gaseous triaz, name: the neutral radical of the 1,3-diisopropyltriazenido ligand
functional: G0W0@ωB97X-D3(BJ)//ωB97X-D3(BJ)
remark: not checked against measurements
binding energy of occupied level 13 (counted from the highest, with levels of like energy grouped): 14.9 eV
binding energy of occupied level 14 (counted from the highest, with levels of like energy grouped): 15.3 eV
binding energy of occupied level 15 (counted from the highest, with levels of like energy grouped): 15.7 eV
binding energy of occupied level 16 (counted from the highest, with levels of like energy grouped): 15.7 eV
binding energy of occupied level 17 (counted from the highest, with levels of like energy grouped): 16.1 eV
binding energy of occupied level 18 (counted from the highest, with levels of like energy grouped): 17.2 eV

indium gallium oxide (amorphous, 3 In per 1 Ga), O atom (bonded to 2 In and 2 Ga; to 2 In and 1 Ga without the defect; 3.87 Å from the defect) at an O vacancy (charge +2; the missing O was bonded to 3 In and 1 Ga; nearest metals In at 2.1 Å, In at 2.2 Å, In at 2.6 Å, Ga at 2.6 Å and In at 3.6 Å)
functional: r²SCAN
remark: such values missed their lab check; a learned potential made the glass
quadrupole coupling C_Q of ¹⁷O: 2.64 MHz
field-gradient asymmetry η: 0.57

hydroxylated monoclinic ZrO2 (-111) facet with 4.5 μ-OH groups per nm², O atom (bonded to C and Si, and to Zr of the surface; accepting an H bond from O) of intact adsorbed SiMe3(OEt), adsorbed at a surface density of 0.75 × 10¹⁴ per cm²
functional: r²SCAN ΔSCF on r²SCAN+rVV10 geometries
remark: not checked against measurements; a bond of the surface opens
core-level O 1s binding-energy shift (relative to O bonded to C and Si in gaseous SiMe3(OEt)): 0.34 eV
initial-state part of the O 1s shift (relative to O bonded to C and Si in gaseous SiMe3(OEt)): 1.79 eV
final-state (screening) part of the O 1s shift (relative to O bonded to C and Si in gaseous SiMe3(OEt)): -1.45 eV

cubic GaSb (F-43m), under [111] uniaxial compressive stress
functional: GGA-PBEsol
true compressive stress (at 12% compressive strain): 10.4 GPa
true compressive stress (at 14% compressive strain): 11.5 GPa
true compressive stress (at 14.5% compressive strain): 11.4 GPa

bare MgO(100), ligand transfer O* + CH3COCl → O-CO(CH3)* + Cl*, which hands Cl to a top Mg atom (originally bonded to 5 O), 1.41 nm² cell
functional: r²SCAN+rVV10
Cl-Mg distance at the transition state (a bond that the reaction forms): 2.69 Å
C-O distance at the transition state (a bond that the reaction forms): 2.14 Å
C-Cl distance at the transition state (a bond that the reaction breaks): 1.90 Å
lower bound on the transition state's imaginary frequency: 191 cm-1

Mo(CO)6 adsorbed on hydroxylated β-Ga2O3(010), with 5.8 terminal OH and 5.8 bridging OH per nm², coverage 0.73 per nm², intact
functional: r²SCAN+rVV10
remark: not checked against measurements
adsorption energy (negative if bound): -0.77 eV

bare W(110) plus 14.2 F/nm², one impact of a neutral 15 eV Ar atom, perpendicular incidence, path missing F (1.6 Å above the top) by 1.68 Å and F (1.3 Å above the top) by 1.37 Å, slab temperature 0 K, depth origin at the host's highest atom, increasing downward
functional: r²SCAN molecular dynamics
remark: one trajectory, not a mean
gain in potential energy (at 71.4 fs): 7.80 eV
gain in potential energy (at 87 fs): 7.46 eV
gain in potential energy (at 101.1 fs): 6.74 eV
gain in potential energy (at 114.6 fs): 5.97 eV
gain in potential energy (at 127.9 fs): 6.14 eV
gain in potential energy (at 169.4 fs): 3.98 eV

HF-modified H-Si(110) (originally one H on each top Si, 4.8 HF/nm² added), recoil ejection of F from the surface, PKA: outermost F with 1 F–Si bond to the surface, E_PKA = 8.576 eV, direction: outward normal, cell: 1.25 nm², temperature: 0 K, one trajectory
functional: r²SCAN molecular dynamics
rise of the F (at 6 fs): 0.54 Å
rise of the F (at 13.03 fs): 1.07 Å
rise of the F (at 20.03 fs): 1.50 Å
rise of the F (at 30.53 fs): 2.05 Å
rise of the F (at 41.03 fs): 2.52 Å
rise of the F (at 54.53 fs): 3.05 Å

luzonite Ga0.75Al0.25As, beryllium substitutional on aluminum, chemically ordered alloy
functional: HSE
remark: not checked against measurements
highest stable charge: 0.00 e
lowest stable charge: -1 e

hydroxylated wurtzite ZnO(10-10), with 3.0 terminal OH, 3.0 bridging OH and 3.0 H2O per nm², surface O atom (bonded to H and Zn, and to In of the adsorbate; accepting an H bond from O; 0.1 Å above the adsorbate-free surface's top heavy atom) beside the adsorbed product of the step O-H* + InMe3 → O-InMe2* + CH4, coverage 0.75 per nm²
functional: HSE06 ΔSCF on r²SCAN+rVV10 geometries
remark: its lab check passed, but had no case like this; the product may have lower forms
core-level O 1s binding energy (from the vacuum level of the adsorbate-free surface, calibrated to one measured line): 536.61 eV
core-level O 1s binding-energy shift (relative to the substrate's own line): 1.66 eV

hydroxylated α-Al2O3(1-102) substrate with 4.1 × 10¹⁴ terminal and 4.1 × 10¹⁴ bridging OH groups per cm², C atom (bonded to O and 2 C; one of 2 alike) of intact adsorbed acetylacetone (enol), adsorbed at a surface density of 0.82 × 10¹⁴ per cm²
functional: r²SCAN on r²SCAN+rVV10 geometries
remark: at best metastable, as a reacted form is lower
Bader charge of C (ground state): 0.81 e

CH3CH2I* → CH3CHI* + H* on Rh(111) already carrying 5.0 × 10¹⁴ I adatoms/cm², 1.01 nm² surface supercell
functional: harmonic transition-state theory on RPBE//rev-vdW-DF2
log10 of the backward rate constant in s⁻¹ (300 °C, per site at unit coverages): 7.8
log10 of the reaction probability per collision from the gas (300 °C, if the layer doesn't block it): -21.8